Simulation summary

Task: estimate the SevenNet-l3i5 (machine-learned potential) result for CaBi₂SnO₆ (R3̄).
Answer: cell volume per atom 16 A^3/atom

Task: estimate the GFN1-xTB (tight binding) result for spinel MgTi₂O₄ (-2.4% equibiaxial strain in (001)).
Answer: cell volume per atom 9 A^3/atom